DFT results

Br₂S₂Ta (C2/m, #12), H interstitial defect by r²SCAN+rVV10, against HSE06's band edges → depth of the donor charge transition level from the CBM 2.26 eV, energy of the defect's acceptor level (E_VBM = 0) 0.98 eV, depth ΔE of the deepest defect level from the closer of Ec and Ev 0.98 eV, defect formation energy of interstitial hydrogen in the +1 charge state for EF at the top of the valence band 1.43 eV
Li7BiS2 (I41md) by r²SCAN+rVV10 → mean atomic volume 16.8 Å³ per atom
Mg₂O₃Zn (C2/m, #12) by DFT-HSE06 → theoretical smallest direct gap 5.36 eV
CdBeS2 (I-42d) by DFT-HSE06 → theoretical smallest direct gap 3.56 eV, theoretical band gap including spin-orbit coupling 3.55 eV
Ba₃NTe (Cmcm, #63) by DFT-r2SCAN → bulk modulus 20 GPa
lithium permanganate (LiMnO₄) (Cmcm, #63), (112) surface by HSE06, as a correction to r²SCAN+rVV10 → HSE06-calculated ionization energy (IE) 9.05 eV, hybrid-functional (HSE06) electron affinity at the most stable facet 6.46 eV
Be₃Ca₂F₁₂O₄SSr₂ (P-4m2, #115) by r²SCAN+rVV10 → net magnetization 0.00 Bohr magnetons per atom
AgBa₂InTe₃ (Cmce, #64) by r²SCAN+rVV10 → mean atomic volume 36.9 Å³ per atom
beryllium metaphosphate (BeP₂O₆) (C2/m, #12), (010) surface by r²SCAN+rVV10 → surface energy γ 0.53 J/m2
C₃Sc₄ (I-43d, #220) by r²SCAN+rVV10 → mass per unit volume 3.87 g/cc, decomposition energy ΔEd (compound minus competing phases) -57 meV per atom, cohesive energy per atom 6.38 eV/atom
HfPtS₄ (P-3m1, #164) by DFT-HSE06 → theoretical smallest direct gap 2.15 eV, theoretical band gap including spin-orbit coupling 1.43 eV
Al₄O₈Sn (C2/m, #12) by DFT-HSE06 → theoretical smallest direct gap 4.40 eV
CuAlSn2As4 (I-42m) by DFT-r2SCAN → mass per unit volume 5.25 g/cc, decomposition energy ΔEd (compound minus competing phases) 2 meV per atom, cohesive energy per atom 3.42 eV/atom
AsO₅Ta (P4₁2₁2, #92) by DFT-HSE06 → theoretical smallest direct gap 5.10 eV
CaMgMo₆Se₈ (P-1, #2) by DFT-r2SCAN → bulk modulus 51 GPa
(CPSF6)(C2PF6)(C2SF6)14 (P1) by r²SCAN+rVV10 → mass per unit volume 2.44 g/cc, decomposition energy ΔEd (compound minus competing phases) 567 meV per atom
HoTe₂Tl(10-14) surface (R-3m, #166), against: TiO2 by r²SCAN+rVV10 (remark: 4f levels left out) → semilocal IP 4.03 eV, E_vac − E_CBM (semilocal DFT) 3.29 eV
Sc2TaS6 (C2/m), (13-1) surface by r²SCAN+D4 (remark: perhaps lowered by a distortion) → surface energy γ 0.26 J/m2
K3Cu(CN)4 (R3c), (10-11) surface by r²SCAN+rVV10 → surface energy γ 0.45 J/m2
LiBa3LaSi2N6 (Cc) by DFT-r2SCAN → formation energy from the elements -1.18 eV/atom
La3CuO2S3 (Pnma) by DFT-r2SCAN → formation energy from the elements -2.69 eV/atom
Ni3Cr2Te4 (P42/m) by DFT-r2SCAN → rigidity modulus 19 GPa, Young's modulus 52 GPa
BaCaGa₂O₇Zn₂ (Pna2₁, #33) by DFT-r2SCAN → formation energy from the elements -2.33 eV/atom
trinickel tetraselenide (Ni₃Se₄) (Fd-3m, #227) by DFT-r2SCAN → mass per unit volume 6.64 g/cc, decomposition energy ΔEd (compound minus competing phases) -28 meV per atom, cohesive energy per atom 3.81 eV/atom, DOS at EF 0.51 per eV per atom [experiment: density 6.62 g/cm³ (trüstedite, calculated from X-ray cell)]
CsFeNi₃O₈ (R-3m, #166) by r²SCAN+U → theoretical band-gap energy 0.61 eV
Cu3SbTe4 (I-42m) by r²SCAN+rVV10 → mass per unit volume 6.23 g/cc, cohesive energy per atom 3.21 eV/atom, DOS at EF 0.253 per eV per atom
Al₂Ca₄O₁₁Si₂ (C2, #5) by DFT-r2SCAN → mean atomic volume 10.8 Å³ per atom
Ge₂HfSbTeTi (P4/nmm, #129) by r²SCAN+rVV10 → mass per unit volume 8.66 g/cc, decomposition energy ΔEd (compound minus competing phases) 36 meV per atom, cohesive energy per atom 4.77 eV/atom, DOS at EF 0.24 per eV per atom
ClGaHgS₂ (Pnnm, #58) by r²SCAN+rVV10 → mean atomic volume 23.6 Å³ per atom
Ta3MoS8 (Ama2) by r²SCAN+rVV10 → mean atomic volume 19.4 Å³ per atom
LiMgSSi (R-3m, #166) by DFT-HSE06 → theoretical band-gap energy 0.86 eV
AsNSr₃ (Pnma, #62), neutral N-site vacancy, in the nitrogen-rich limit by DFT-r2SCAN → formation enthalpy 2.90 eV